polar orthorhombic (Pca21) HfO2 with In on 6.25% of the cation sites and compensating vacancies on 1.56% of the O sites, (111) film at 0% biaxial strain, one quasi-random Hf30In2O63 cell, uniform polarization reversal through the tetragonal structure by r2SCAN (remark: the same calculation in r2SCAN+rVV10 missed its lab check; real films switch at far lower fields) -> intrinsic E_c from the steepest slope of the path (forward) 15.8 MV/cm, homogeneous-switching coercive field from the path's steepest slope, backward 16.4 MV/cm
wurtzite GaN [P63mc], As on N's site next to B on Ga's site, charge +1, spin 1/2, about Cs symmetry, nucleus: N with 4 Ga at 1.93 to 1.96 Å, 3.38 Å from the atom with the most spin, mean of 2 alike by DD-PBE0 on HSE06 geometries -> ¹⁴N Fermi contact hyperfine constant 3.88 MHz, ¹⁴N dipolar HFCC A_dip (A∥ = A_iso + 2A_dip) 1.96 MHz, ¹⁴N quadrupole coupling constant e²qQ/h 0.37 MHz, integrated spin magnetization in the atom's Voronoi volume 0.037 electrons
bare Cu(111), C atom (bonded to 3 H and C; C-C 1.52 Å; one of 2 alike) of intact adsorbed Ti(OiPr)4, coverage 0.67 per nm² by r²SCAN ΔSCF on r²SCAN+rVV10 geometries (remark: not checked against measurements; the hole is probably overscreened in this small cell; a charge-transfer final state, so the main line may lie higher) -> core-level C 1s binding-energy shift (relative to C bonded to 3 H and C in gaseous Ti(OiPr)4, after adding the adsorbate-free surface's work function) 1.18 eV, final-state (screening) part of the C 1s shift (relative to C bonded to 3 H and C in gaseous Ti(OiPr)4, after adding the adsorbate-free surface's work function) -0.89 eV
In-Ga-Zn oxide (amorphous, 1:2:1 metal atomic ratio), Zn atom (bonded to 4 O; 3.86 Å from the defect) at interstitial H (charge -1; as a hydroxyl; nearest metals Ga at 2.4 Å, Ga at 2.4 Å, In at 2.8 Å, Ga at 2.9 Å and Ga at 3.0 Å) by HSE06 on r²SCAN geometries (remark: such values missed their lab check; a learned potential made the glass; it may ionize in a larger cell; metals trap two of the electrons, and in HSE06 such forms are almost never as stable as charge +1; includes a lasting rearrangement of the glass) -> C_Q (e²qQ/h) of ⁶⁷Zn -20.0 MHz